Computed values

r²SCAN, from the Fermi surface run on Fe13Ga3 (Amm2) finished: mean plasma energy ħω_p = 4.48 eV
r²SCAN+rVV10 run on In4GeSb2Te (I-42m, #121) finished: ρ_calc = 5.60 g/cm3, energy above the convex hull of competing phases = 6 meV/atom, E_coh = 3.05 eV/atom